First-principles data

trigonal TaInAsSe (No. 156) / r2SCAN+rVV10 / ΔEf -0.4 eV/atom
orthorhombic ThGe (No. 63) / r2SCAN meta-GGA / ΔEf -0.8 eV/atom
orthorhombic TiRuSi4 (No. 22) / r2SCAN meta-GGA / ΔEf -0.4 eV/atom
cubic Os2TaIn (No. 225) / r2SCAN+rVV10 / ΔEf -0.2 eV/atom
tetragonal LuCu2InTe4 (No. 82) / r2SCAN meta-GGA / ΔEf -0.6 eV/atom
Ti7MoN8 (Fm-3m) / r2SCAN meta-GGA / ΔEf -1.7 eV/atom
triclinic Al4V2O11 (No. 2) / r2SCAN+D4 / ΔEf -2.9 eV/atom
KMoO2F (P3121) / r2SCAN+rVV10 / ΔEf -2.4 eV/atom
trigonal RbCoMn2O6 (No. 162) / r2SCAN+U / ΔEf -1.8 eV/atom
cubic LuPtSn (No. 216) / DFT-LDA / ΔEf -1.0 eV/atom
Ti2VB3 (Cmcm) / r2SCAN meta-GGA / ΔEf -0.9 eV/atom
Sn5O9 (P2/m) / r2SCAN meta-GGA / ΔEf -1.8 eV/atom